Calculated properties

La2Ni3AlSn4 (P-4m2)
functional: r2SCAN meta-GGA
principal EFG component V_zz at the La site: 5.54 ×10²¹ V/m²
asymmetry parameter η of the La EFG tensor: 0.49
abs(C_Q) for La: 27.6 MHz
highest NQR transition frequency for La: 5.77 MHz
principal EFG component V_zz at the Al site: -1.47 ×10²¹ V/m²
asymmetry parameter η of the Al EFG tensor: 0.00

La2YSn2 (No. 127)
functional: r2SCAN meta-GGA
principal EFG component V_zz at the Sn site: 15.9 ×10²¹ V/m²
asymmetry parameter η of the Sn EFG tensor: 0.05

LaNCl3 (No. 2)
functional: r2SCAN+rVV10
principal EFG component V_zz at the La site: -1.52 ×10²¹ V/m²
asymmetry parameter η of the La EFG tensor: 0.49
abs(C_Q) for La: 7.55 MHz
highest NQR transition frequency for La: 1.58 MHz
principal EFG component V_zz at the N site: -11.5 ×10²¹ V/m²
asymmetry parameter η of the N EFG tensor: 0.01

Fr2NpS3 (C2/c)
functional: r2SCAN+rVV10
principal EFG component V_zz at the Fr site: 12.4 ×10²¹ V/m²
asymmetry parameter η of the Fr EFG tensor: 0.79

Pt8CuGa2 (No. 12)
functional: r2SCAN meta-GGA
principal EFG component V_zz at the Cu site: -0.92 ×10²¹ V/m²
asymmetry parameter η of the Cu EFG tensor: 0.03
abs(C_Q) for Cu: 4.88 MHz
highest NQR transition frequency for Cu: 2.44 MHz
principal EFG component V_zz at the Ga site: -5.43 ×10²¹ V/m²
asymmetry parameter η of the Ga EFG tensor: 0.30

KMgInCl6 (No. 163)
functional: r2SCAN+rVV10
principal EFG component V_zz at the Cl site: 9.58 ×10²¹ V/m²
asymmetry parameter η of the Cl EFG tensor: 0.81
abs(C_Q) for Cl: 18.9 MHz
highest NQR transition frequency for Cl: 10.4 MHz

Rb2AgVBr6 (No. 12)
functional: r2SCAN+U+rVV10
principal EFG component V_zz at the V site: -6.12 ×10²¹ V/m²
asymmetry parameter η of the V EFG tensor: 0.90
abs(C_Q) for V: 7.70 MHz
highest NQR transition frequency for V: 1.51 MHz

C11H15CuN3O5 (No. 2)
functional: r2SCAN+rVV10
principal EFG component V_zz at the Cu site: -5.73 ×10²¹ V/m²
asymmetry parameter η of the Cu EFG tensor: 0.66
abs(C_Q) for Cu: 30.5 MHz
highest NQR transition frequency for Cu: 16.3 MHz

Ti6Sn2Sb (No. 189)
functional: r2SCAN meta-GGA
principal EFG component V_zz at the Sn site: 13.4 ×10²¹ V/m²
asymmetry parameter η of the Sn EFG tensor: 0.00
principal EFG component V_zz at the Sb site: -7.04 ×10²¹ V/m²
asymmetry parameter η of the Sb EFG tensor: 0.00
abs(C_Q) for Sb: 92.4 MHz
highest NQR transition frequency for Sb: 27.7 MHz

Ni2Au (No. 227)
functional: r2SCAN meta-GGA
principal EFG component V_zz at the Ni site: 2.17 ×10²¹ V/m²
asymmetry parameter η of the Ni EFG tensor: 0.00
abs(C_Q) for Ni: 8.50 MHz
highest NQR transition frequency for Ni: 4.25 MHz
principal EFG component V_zz at the Au site: 0.00 ×10²¹ V/m²

sodium iron double tungstate (No. 13)
functional: r2SCAN+U
principal EFG component V_zz at the Na site: -0.73 ×10²¹ V/m²
asymmetry parameter η of the Na EFG tensor: 0.00
abs(C_Q) for Na: 1.85 MHz
highest NQR transition frequency for Na: 0.923 MHz
principal EFG component V_zz at the Fe site: -2.66 ×10²¹ V/m²
asymmetry parameter η of the Fe EFG tensor: 0.91

KLiMnBr6 (P312)
functional: r2SCAN+U+rVV10
principal EFG component V_zz at the K site: -1.02 ×10²¹ V/m²
asymmetry parameter η of the K EFG tensor: 0.00
abs(C_Q) for K: 1.49 MHz
highest NQR transition frequency for K: 0.746 MHz
principal EFG component V_zz at the Li site: 0.014 ×10²¹ V/m²
asymmetry parameter η of the Li EFG tensor: 0.00

Sc2V4Cu3C3 (C2/c)
functional: r2SCAN meta-GGA
principal EFG component V_zz at the Sc site: 2.31 ×10²¹ V/m²
asymmetry parameter η of the Sc EFG tensor: 0.43
abs(C_Q) for Sc: 12.3 MHz
highest NQR transition frequency for Sc: 2.59 MHz

FrRbCu2Te2 (No. 8)
functional: r2SCAN+rVV10
principal EFG component V_zz at the Fr site: 7.90 ×10²¹ V/m²
asymmetry parameter η of the Fr EFG tensor: 0.09
principal EFG component V_zz at the Rb site: 1.23 ×10²¹ V/m²
asymmetry parameter η of the Rb EFG tensor: 0.52
abs(C_Q) for Rb: 3.95 MHz
highest NQR transition frequency for Rb: 2.06 MHz

strontium germanate (No. 221)
functional: r2SCAN meta-GGA
principal EFG component V_zz at the Sr site: 0.00 ×10²¹ V/m²
principal EFG component V_zz at the Ge site: 0.00 ×10²¹ V/m²
principal EFG component V_zz at the O site: 13.0 ×10²¹ V/m²
asymmetry parameter η of the O EFG tensor: 0.00
abs(C_Q) for O: 8.06 MHz
highest NQR transition frequency for O: 2.42 MHz

TaNi4Pt (F-43m)
functional: r2SCAN meta-GGA
principal EFG component V_zz at the Ta site: 0.00 ×10²¹ V/m²
principal EFG component V_zz at the Ni site: -0.45 ×10²¹ V/m²
asymmetry parameter η of the Ni EFG tensor: 0.00
abs(C_Q) for Ni: 1.77 MHz
highest NQR transition frequency for Ni: 0.883 MHz
principal EFG component V_zz at the Pt site: 0.00 ×10²¹ V/m²